Calculated properties

Q: What does PBEsol+DMFT give for tetragonal MnFeZn4 [No. 123]?
A: The largest lasting moment of a d shell in the paramagnet is 3.158 μB and the largest instantaneous moment of a d shell is 3.372 μB.

Q: What does PBEsol+DMFT give for trigonal Hf3TiSe5Te3 [No. 156]?
A: The largest lasting moment of a d shell in the paramagnet is 0.072 μB, the largest instantaneous moment of a d shell is 1.494 μB and the mass enhancement of the quasiparticles is 1.082.

Q: What does PBEsol+DMFT give for orthorhombic TaVPt6 [No. 65] (ε_biax = +1.6% in the (001) plane)?
A: The largest lasting moment of a d shell in the paramagnet is 0.759 μB, the largest instantaneous moment of a d shell is 2.030 μB and the mass enhancement of the quasiparticles is 1.371.

Task: estimate the PBEsol+DMFT result for cubic V3SnN [No. 221].
Answer: largest lasting moment of a d shell in the paramagnet 0.399 μB, largest instantaneous moment of a d shell 1.909 μB and mass enhancement of the quasiparticles 1.460

Task: estimate the PBEsol+DMFT result for orthorhombic NiPSe [No. 31].
Answer: largest lasting moment of a d shell in the paramagnet 0.109 μB, largest instantaneous moment of a d shell 1.056 μB and mass enhancement of the quasiparticles 1.209

Q: What does PBEsol+DMFT give for Ti3Co2Ga3 [P-62m]?
A: The largest lasting moment of a d shell in the paramagnet is 0.142 μB, the largest instantaneous moment of a d shell is 1.613 μB and the mass enhancement of the quasiparticles is 1.252.

Task: estimate the PBEsol+DMFT result for orthorhombic Co4Pt [No. 71] (keeping the Co4Ni lattice).
Answer: largest lasting moment of a d shell in the paramagnet 0.650 μB, largest instantaneous moment of a d shell 1.581 μB and mass enhancement of the quasiparticles 1.943

Q: What does PBEsol+DMFT give for tetragonal AuPd [No. 141]?
A: The largest lasting moment of a d shell in the paramagnet is 0.030 μB, the largest instantaneous moment of a d shell is 0.644 μB and the mass enhancement of the quasiparticles is 1.054.

Q: What does PBEsol+DMFT give for monoclinic RhPt2Cd [No. 12]?
A: The largest lasting moment of a d shell in the paramagnet is 0.144 μB, the largest instantaneous moment of a d shell is 1.254 μB and the mass enhancement of the quasiparticles is 1.121.

Task: estimate the PBEsol+DMFT result for cubic CrCo3 [No. 221].
Answer: largest lasting moment of a d shell in the paramagnet 1.351 μB, largest instantaneous moment of a d shell 2.544 μB and mass enhancement of the quasiparticles 2.138

Q: What does PBEsol+DMFT give for tetragonal MnPtAg [No. 107]?
A: The largest lasting moment of a d shell in the paramagnet is 3.873 μB and the largest instantaneous moment of a d shell is 3.977 μB.

Q: What does PBEsol+DMFT give for tetragonal SrMn2C2 [No. 139]?
A: The largest lasting moment of a d shell in the paramagnet is 0.974 μB, the largest instantaneous moment of a d shell is 2.122 μB and the mass enhancement of the quasiparticles is 2.066.

Q: What does PBEsol+DMFT give for trigonal CoNiCuSn2 [No. 156]?
A: The largest lasting moment of a d shell in the paramagnet is 0.235 μB, the largest instantaneous moment of a d shell is 1.393 μB and the mass enhancement of the quasiparticles is 1.357.

Q: What does PBEsol+DMFT give for rutile niobium(IV) oxide [No. 136] (at a pressure of 2.5 GPa)?
A: The largest lasting moment of a d shell in the paramagnet is 0.156 μB, the largest instantaneous moment of a d shell is 1.438 μB and the mass enhancement of the quasiparticles is 1.172.

Task: estimate the PBEsol+DMFT result for orthorhombic Mg3MoP4 [No. 31].
Answer: largest lasting moment of a d shell in the paramagnet 0.000 μB and largest instantaneous moment of a d shell 1.747 μB

Task: estimate the PBEsol+DMFT result for tetragonal KTiF2Cl2 [No. 123].
Answer: largest lasting moment of a d shell in the paramagnet 0.978 μB and largest instantaneous moment of a d shell 1.259 μB